Computed values

When monoclinic Ag<sub>3</sub>VO<sub>4</sub> (space group C2/c) is calculated with PET-MAD corrected by r2SCAN, by classical dynamics, the activation energy for Ag diffusion in the perfect crystal from MD with a DFT-corrected potential is 1.05 eV.
When monoclinic AgNb<sub>2</sub>Se<sub>4</sub> (space group Cm) is calculated with PET-MAD corrected by r2SCAN, by classical dynamics, the activation energy for Ag diffusion in the perfect crystal from MD with a DFT-corrected potential is 0.12 eV and the log Ag tracer diffusivity (or upper bound) in the defect-free crystal at 600 K is -4.45 log₁₀ of cm²/s.